BEEF-vdW predicts that CsTlCdTiO4 [No. 82] has an onset of strong absorption (10 per μm) of 3.273 eV, a reflectance at 589 nm of 14.59 %, a refractive index at 589 nm of 2.236, an extinction coefficient at 589 nm of 0.000, a refractive index at 193 nm of 1.794 and an extinction coefficient at 193 nm of 1.439. r2SCAN predicts that a zinc-for-platinum substitution (ZnPt) in L12 Fe3Pt [No. 221] (25% Zn doping) has a density of states within about 0.4 eV of the Fermi level of 0.774 states/eV per atom, a spin polarisation near the Fermi level of -69.29 %, a net spin moment of the cell of 36.26 μB and a largest spin moment on one atom of 3.067 μB. PBEsol predicts that TiTaPtAl3 [No. 38] has a formation energy of -0.55 eV per atom. optB88-vdW gives In substituting for Ir in VIr3 [Pm-3m] (1 in 24) (remark: doubtful: it includes the strain energy of another functional's geometry) a substitution energy of 1.44 eV. evGW0@r2SCAN gives Cs3RbCa2H8 [Amm2] a calculated band gap of 5.82 eV. HSE06 predicts that a hafnium-for-indium substitution (HfIn) in delafossite silver indium oxide (1 in every 7 substituted) (remark: doubtful: it includes the strain energy of another functional's geometry) has a substitution energy of -4.63 eV. PBEsol gives the (100) surface plane of DyRuAsO [No. 129] (thickness t = 4.0 Å) a mean distance to the nearest neighbour of 2.233 Å, a distance between the film's outermost nuclei of 2.654 Å and a shortest distance between two atoms of 2.128 Å. BEEF-vdW predicts that beta-Ti3Au has a density of states within about 0.4 eV of the Fermi level of 1.192 states/eV per atom. PET-OMat-S (machine-learned potential) predicts that a palladium-for-copper substitution (PdCu) in Nb4CuSi [No. 124] (1 in every 8 substituted) has a substitution energy of -0.39 eV. BEEF-vdW gives the (110) surface plane of SrMg2Au [No. 63] (thickness t = 16.4 Å) (remark: doubtful) a density of states within about 0.2 eV of the Fermi level of 0.674 states/eV per atom. B3LYP gives Hg5SSeTe3 [No. 8] a calculated widest gap near the Fermi level of 0.431 eV and a calculated gap between filled and empty levels of 0.431 eV. MS1 gives a neutral indium vacancy (VIn) (4-fold site) in Sr3In7Ga4 [No. 2] (supercell size: 28 atoms) a density of states within about 0.4 eV of the Fermi level of 0.374 states/eV per atom. r2SCAN gives a neutral oxygen vacancy (VO) (next to 1 Pb, 1 Ti and 1 Zr) in lead zirconate titanate 50/50 [No. 8] (40-atom supercell, elemental reference states) a formation energy of 5.35 eV. PBEsol+SOC predicts that the (100) surface of CeCoSb2 [P4/nmm] (6.5 Å film) has a work function of 3.71 eV. HSE06 predicts that the (110) surface plane of Pd8Au2Te [No. 12] (thickness t = 7.8 Å) has a work function of 4.89 eV. SG4 predicts that the (100) surface plane of SnHg3S4 [No. 121] (thickness t = 15.0 Å) has an ionization potential of 4.65 eV. PBEsol gives the (100) surface plane of La3Si2C2 [No. 139] (thickness t = 5.7 Å) a density of states within about 0.2 eV of the Fermi level of 0.763 states/eV per atom. r2SCAN gives an iron-for-vanadium substitution (Fe_V) in B2 VRu [No. 221] (12.5% Fe doping) a density of states within about 0.4 eV of the Fermi level of 0.940 states/eV per atom, a spin polarisation near the Fermi level of 47.05 %, a net spin moment of the cell of 9.724 μB and a largest spin moment on one atom of 3.420 μB. PBEsol gives potassium hexafluoroplatinate(V) [No. 148] a formation energy of -1.76 eV per atom. MACE-MPA-0 (machine-learned potential) predicts that AcCuOS [No. 129] has a volume of 18.7 Å³ per atom. EAM (force field) predicts that the (001) surface plane of Fe2Pd8Al [No. 12] (thickness t = 17.4 Å) has a surface energy of 1.94 J/m². PBEsol predicts that CsRbCd2P2 [No. 164] has an elastic Debye temperature of 222.8 K. PBEsol gives K2Cd2STe2 [No. 12] a formation energy of -0.77 eV per atom. rev-vdW-DF2 predicts that neutral antisite silicon on the tellurium sublattice (SiTe) (site 2 of 2) in Y6SiTe3S2 [No. 12] (36-atom supercell, elemental reference states) (remark: doubtful: it includes the strain energy of another functional's geometry) has a formation energy of 1.43 eV.